{"compound": "Ru₂LuSi₂", "space_group": "I4/mmm", "system": "(1 0 0) surface plane, 4.2 Å thick layer", "method": "DFT-PBE", "surface energy [J/m2]": 2.15}
{"compound": "BaClBr", "space_group": "P4/nmm", "system": "(100) surface, 9.9 Å film", "method": "SCAN", "calculated smallest direct gap [eV]": 5.423}